compound; symmetry; method; remark; result
orthorhombic Zr2AgAu; Pmma, #51; r2SCAN; -; "elastic constant (C11) 212 GPa; elastic constant (C12) 65.0 GPa; elastic constant (C13) 104 GPa; elastic constant (C22) 211 GPa; elastic constant (C23) 104 GPa; elastic constant (C33) 177 GPa"
wadsleyite (dimagnesium silicate); -; r2SCAN; -; "elastic constant (C44) 111 GPa; elastic constant (C55) 123 GPa; elastic constant (C66) 102 GPa"
Sc2CuZn2; C2/m; r2SCAN; -; "elastic constant (C11) 131 GPa; elastic constant (C12) 67.7 GPa; elastic constant (C13) 64.7 GPa; elastic constant (C22) 99.6 GPa; elastic constant (C23) 79.7 GPa; elastic constant (C33) 134 GPa"
monoclinic Bi3S4; C2/m, #12; r2SCAN+rVV10; -; "elastic constant (C11) 54.6 GPa; elastic constant (C12) 39.5 GPa; elastic constant (C13) 37.5 GPa; elastic constant (C22) 64.1 GPa; elastic constant (C23) 41.3 GPa; elastic constant (C33) 60.7 GPa"
orthorhombic SrFeAl4; Pmma, #51; r2SCAN; -; "elastic constant (C44) 57.8 GPa; elastic constant (C55) 34.4 GPa; elastic constant (C66) 79.7 GPa"
Ca8Ir2Ga; C2/m; r2SCAN; elastically unstable; "elastic constant (C11) 63.6 GPa; elastic constant (C12) 20.1 GPa; elastic constant (C13) 20.6 GPa; elastic constant (C22) 72.1 GPa; elastic constant (C23) 18.4 GPa; elastic constant (C33) 52.2 GPa"
monoclinic CaMn2O6; C2/m, #12; r2SCAN+U; -; "elastic constant (C44) 50.4 GPa; elastic constant (C55) 48.2 GPa; elastic constant (C66) 78.0 GPa; elastic constant (C15) -30.1 GPa; elastic constant (C25) 5.4 GPa; elastic constant (C35) -1.6 GPa"
orthorhombic TaRhP; Pnma, #62; r2SCAN; -; "elastic constant (C11) 308 GPa; elastic constant (C12) 242 GPa; elastic constant (C13) 194 GPa; elastic constant (C22) 343 GPa; elastic constant (C23) 200 GPa; elastic constant (C33) 415 GPa"
TiTaB4; Immm; r2SCAN; -; "elastic constant (C44) 266 GPa; elastic constant (C55) 262 GPa; elastic constant (C66) 282 GPa"
rhombohedral SrGeF6 (strontium hexafluorogermanate); R-3, #148; r2SCAN; -; "elastic constant (C11) 25.3 GPa; elastic constant (C12) -4.7 GPa; elastic constant (C13) 9.2 GPa; elastic constant (C33) 39.8 GPa; elastic constant (C44) 25.6 GPa; elastic constant (C14) -11.3 GPa"
hexagonal ordered CaTe0.5S0.5; P63/mmc, #194; r2SCAN+rVV10; -; "elastic constant (C11) 90.6 GPa; elastic constant (C12) 29.8 GPa; elastic constant (C13) 30.9 GPa; elastic constant (C33) 93.4 GPa; elastic constant (C44) 40.6 GPa"
orthorhombic ordered Ta0.5Nb0.5B2; Immm, #71; r2SCAN; -; "elastic constant (C11) 622 GPa; elastic constant (C12) 131 GPa; elastic constant (C13) 203 GPa; elastic constant (C22) 621 GPa; elastic constant (C23) 204 GPa; elastic constant (C33) 456 GPa"